Simulation summary

We ran PET-OMAD-S (machine-learned potential) on InAl₅As₄Sb₂ in P3m1 (remark: without LO-TO splitting) and found that its ω_max(Γ) is 354 cm^-1.
We ran PBEsol on CoNiRhSe₄ in Cm and found that its formation energy from the elements is -0.3 eV per atom.
When CaZrSeO₆ in P312 (+1.6% biaxial strain in the (11-20) plane, other dimensions held) is calculated with r2SCAN, the calculated lowest direct bandgap is 2.637 eV.
When Ti3Pt3Ge2Si in Imm2 (-0.8% biaxial strain in the (001) plane) is calculated with MACE-MPA-0 (machine-learned potential), the atomic volume is 18 Å^3/atom.
We ran LDA on MnPt₅Sb in P4/mmm and found that its magnetic moment is 0.6 μB/atom.
When WCo₂Al in Fm3̄m (on the lattice of TaCo2Al) is calculated with PBEsol+SOC, the magnetic moment is 0.5 μB/atom.
We ran PET-OMat-S (machine-learned potential) on MgCoIr2B in P4/mmm (remark: without LO-TO splitting) and found that its ω_max(Γ) is 670 cm^-1.
We ran r2SCAN on NiAuPd₃Al in P6̄m2 and found that its atomic volume is 15 Å^3/atom.
When TaMoNiAl in F4̄3m is calculated with PBEsol, the DOS near EF (about ±0.2 eV) is 0.499 states/eV per atom, the average Fermi velocity is 2.407 10⁵ m/s, the Hill-averaged shear modulus GH is 71.85 GPa, the aggregate Young's modulus Y (VRH) is 192.4 GPa, the elastic constant C11 is 289.8 GPa and the elastic constant C12 is 153.9 GPa.
We ran TASK on Cu₂In₄AsPSe₄ in C222 and found that its average electron effective mass is 0.06 mₑ.
We ran HSE06 on TiAlO₃ in R3̄ (+0.5% biaxial strain in the (0001) plane) and found that its magnetic moment is 0.2 μB/atom.
When TaB in Cmcm is calculated with SCAN, the DOS near EF (about ±0.2 eV) is 0.202 states/eV per atom and the average Fermi velocity is 6.701 10⁵ m/s.